According to DD-PBE0 on HSE06 geometries, an oxygen divacancy (V_O–V_O) in hexagonal La₂O₃ in P3̄m1 (q = -3, S = 3/2, O site (4 La neighbors, mean distance 2.39 Å) and O site (4 La neighbors, mean distance 2.39 Å), near-C2h symmetry) (remark: the ground state is unsure) has a net spin on all the La atoms of 1.97 electrons and a net spin on all the O atoms of 1.03 electrons.